First-principles data

## bare wurtzite ZnO(10-10), surface Zn atom (bonded to 3 O, and to Cl of the adsorbate; 0.1 Å above the adsorbate-free surface's top heavy atom; one of 3 alike) beside the adsorbed product of the step TiCl3* → TiCl2* + Cl* (earlier: TiCl4 dissociates at its bond to Cl), coverage 0.75 per nm²
HSE06 ΔSCF on r2SCAN+rVV10 geometries results
remark: its lab check passed, but had no case like this; the product may have lower forms
core-level Zn 2p3/2 binding-energy shift (relative to the substrate's own line): 0.64 eV